[r²SCAN-D4//ωB97X-D3(BJ)] gas-phase dissociative ionization e⁻ + Ge(OH)(OtBu) → Ge(OH)⁺ + OtBu + 2 e⁻ (remark: not checked against measurements): thermochemical threshold energy at 0 K = 10.86 eV
[ωB97M-V//ωB97X-D3(BJ)] gas-phase ion-pair formation e⁻ + InMe(OH)2 → In(OH)2⁻ + CH3⁺ + e⁻ (remark: not checked against measurements): thermochemical threshold energy at 0 K = 10.03 eV
[r²SCAN-D4//ωB97X-D3(BJ)] the gas-phase dissociative ionization e⁻ + Mo(O2CH)2 → Mo(O2CH)⁺ + O2CH + 2 e⁻ (remark: not checked against measurements): thermochemical threshold energy at 0 K = 11.95 eV
[r²SCAN-D4//ωB97X-D3(BJ)] the gas-phase dissociative ionization e⁻ + Rh(PMe3) → Rh⁺ + PMe3 + 2 e⁻ (remark: not checked against measurements; an atom's spin-orbit lowering may be too small): thermochemical threshold energy at 0 K = 9.99 eV
[r²SCAN-D4//ωB97X-D3(BJ)] the gas-phase dissociative electron attachment e⁻ + MoO(OEt) → Mo(OEt) + O⁻ (remark: not checked against measurements): thermochemical threshold energy at 0 K = 5.30 eV
[r²SCAN-D4//ωB97X-D3(BJ)] Si(OH)2 + O⁺ + 2e⁻ channel in the electron ionization of gas-phase SiO(OH)2 (remark: not checked against measurements): thermochemical threshold energy at 0 K = 19.57 eV
[PBE0-D3(BJ)//ωB97X-D3(BJ)] gas-phase dissociative electron attachment e⁻ + OsMe → Os⁻ + CH3 (remark: not checked against measurements): thermochemical threshold energy at 0 K = 1.59 eV
[r²SCAN-D4//ωB97X-D3(BJ)] gas-phase ion-pair formation e⁻ + GaMe3(PMe3) → GaMe2(PMe3)⁺ + CH3⁻ + e⁻ (remark: not checked against measurements): thermochemical threshold energy at 0 K = 7.81 eV
[ωB97M-V//ωB97X-D3(BJ)] the gas-phase dissociative electron attachment e⁻ + TeO2Cl2 → TeO2Cl⁻ + Cl (remark: not checked against measurements): thermochemical threshold energy at 0 K = -2.26 eV
[r²SCAN-D4//ωB97X-D3(BJ)] gas-phase dissociative electron attachment e⁻ + Ge(OH)(OtBu) → Ge(OtBu) + OH⁻ (remark: not checked against measurements): thermochemical threshold energy at 0 K = 2.81 eV
[B2GP-PLYP-D3(BJ)//ωB97X-D3(BJ)] gas-phase ion-pair formation e⁻ + Ga(NHMe) → Ga⁺ + NHMe⁻ + e⁻ (remark: not checked against measurements): thermochemical threshold energy at 0 K = 8.98 eV
[PBE0-D3(BJ)//ωB97X-D3(BJ)] gas-phase dissociative electron attachment e⁻ + TaMeCl4 → TaCl4 + CH3⁻ (remark: not checked against measurements): thermochemical threshold energy at 0 K = 2.39 eV
[CCSD(T)//ωB97X-D3(BJ)] the gas-phase dissociative electron attachment e⁻ + TiH2Cl → TiHCl + H⁻ (remark: not checked against measurements): thermochemical threshold energy at 0 K = 1.90 eV
[PBE0-D3(BJ)//ωB97X-D3(BJ)] gas-phase dissociative ionization e⁻ + MoCl2(NCMe)2 → MoCl2(NCMe) + MeCN⁺ + 2 e⁻, NCMe: acetonitrile (remark: not checked against measurements): thermochemical threshold energy at 0 K = 12.45 eV
[B2GP-PLYP-D3(BJ)//ωB97X-D3(BJ)] electron-impact cracking of W(CO)(N2) gas to W(N2)⁺ + CO + 2e⁻ (remark: not checked against measurements; a ground state's spin is unsure): thermochemical threshold energy at 0 K = 8.37 eV
[CCSD(T)//ωB97X-D3(BJ)] gas-phase dissociative ionization e⁻ + GeMeI2 → GeI2⁺ + CH3 + 2 e⁻ (remark: not checked against measurements): thermochemical threshold energy at 0 K = 10.35 eV
[ωB97M-V//ωB97X-D3(BJ)] the gas-phase dissociative electron attachment e⁻ + ZrCpBr → ZrCp + Br⁻ (remark: not checked against measurements; a ground state's spin is unsure): thermochemical threshold energy at 0 K = 1.70 eV
[B2GP-PLYP-D3(BJ)//ωB97X-D3(BJ)] the gas-phase dissociative ionization e⁻ + AlH2Et → AlH2⁺ + C2H5 + 2 e⁻ (remark: not checked against measurements): thermochemical threshold energy at 0 K = 10.24 eV
[PBE0-D3(BJ)//ωB97X-D3(BJ)] reaction MoCl(CO)3(g) + e⁻ → Mo(CO)3(g) + Cl⁻(g) (remark: not checked against measurements): thermochemical threshold energy at 0 K = 0.09 eV
[PBE0-D3(BJ)//ωB97X-D3(BJ)] the gas-phase ion-pair formation e⁻ + InCl2(NiPr2) → InCl(NiPr2)⁺ + Cl⁻ + e⁻ (remark: not checked against measurements): thermochemical threshold energy at 0 K = 6.85 eV
[r²SCAN-D4//ωB97X-D3(BJ)] the gas-phase dissociative electron attachment e⁻ + TeMe2 → TeMe + CH3⁻ (remark: not checked against measurements): thermochemical threshold energy at 0 K = 2.15 eV
[B2GP-PLYP-D3(BJ)//ωB97X-D3(BJ)] dipolar dissociation (DD) of an isolated SnO(OH)2 molecule by electron impact to give OH⁻ and isomerized SnO(OH)⁺ (remark: not checked against measurements): thermochemical threshold energy at 0 K = 10.09 eV
[r²SCAN-D4//ωB97X-D3(BJ)] gas-phase dissociative ionization e⁻ + GaMe2(NMe3) → GaMe2⁺ + NMe3 + 2 e⁻ (remark: not checked against measurements): thermochemical threshold energy at 0 K = 6.78 eV
[B2GP-PLYP-D3(BJ)//ωB97X-D3(BJ)] gas-phase dissociative electron attachment e⁻ + InCl2(OMe) → InCl(OMe) + Cl⁻ (remark: not checked against measurements): thermochemical threshold energy at 0 K = 0.13 eV